{"formula": "SrFe2Ga5", "sg": "Immm, orthorhombic", "xc": "DFT-PBEsol", "bulk modulus B [GPa]": 70}
{"formula": "Mn2FePt9", "sg": "P-3m1, trigonal", "xc": "PET-OMat-S (machine-learned potential)", "bulk modulus B [GPa]": 196}
{"formula": "Nb4Fe2NiPtSn4", "sg": "I-4, tetragonal", "xc": "DFT-PBEsol", "bulk modulus B [GPa]": 170}
{"formula": "chromium(II) sulfide", "sg": "P6_3/mmc, hexagonal", "xc": "SevenNet-0 (machine-learned potential)", "remark": "not the ground state", "bulk modulus B [GPa]": 70}
{"formula": "NiPd3", "sg": "Cmmm, orthorhombic", "case": "in the unit cell of PtPd3", "xc": "hybrid DFT (HSE06)", "bulk modulus B [GPa]": 135}
{"formula": "Ir2PbGa2", "sg": "P6_3/mmc, hexagonal", "xc": "DFT (r2SCAN)", "bulk modulus B [GPa]": 131}
{"formula": "Ti2IrAl5", "sg": "C2/m", "xc": "PET-OMat-S (machine-learned potential)", "bulk modulus B [GPa]": 126}
{"formula": "YGe2", "sg": "I41/amd", "xc": "DFT-PBEsol", "bulk modulus B [GPa]": 78}
{"formula": "CaPd3Ge", "sg": "Imma, orthorhombic", "case": "in the unit cell of BaPd3Ge", "xc": "DFT (r2SCAN)", "bulk modulus B [GPa]": 43}
{"formula": "InPd6Te", "sg": "P4/mmm, tetragonal", "xc": "hybrid DFT (HSE06)", "bulk modulus B [GPa]": 152}
{"formula": "La2AsN", "sg": "Fd-3m, cubic", "xc": "MACE-MPA-0+D3(BJ) (machine-learned potential)", "bulk modulus B [GPa]": 78}
{"formula": "Mg2ZrGeO6", "sg": "R3, rhombohedral", "xc": "MACE-MPA-0 (machine-learned potential)", "bulk modulus B [GPa]": 169}